DFT results

Q: What does r2SCAN give for Hg on Pd's site in amorphous Pd78Cu6Si16 (mean over sites) (remark: a learned potential made the glass)?
A: The QTAIM charge of Hg is 0.07 e, the Bader atomic volume of Hg is 17.7 Å³, the Hg magnetic moment is 0.0 μB and the nearest-neighbour distance from Hg is 2.64 Å.